Formula	System	Method	Remark	log10(k/s⁻¹) from the adsorbed state at 250 °C
methylated amorphous SiO2 as a model for SiOCH, with 2.8 Si–CH3 nm⁻² and 1.4 OH nm⁻²	reaction pyrrole → NC4H4* + H* (by N-H scission, opening one of the surface's Si-O bonds), supercell area 1.45 nm², p_gas = 10 Pa	transition-state theory on optB88-vdW//r2SCAN+rVV10	r2SCAN+rVV10 missed its lab check on sticking probabilities; one patch of a glass that a learned potential made; the slab may have a lower form; with estimated vibrations	-7.6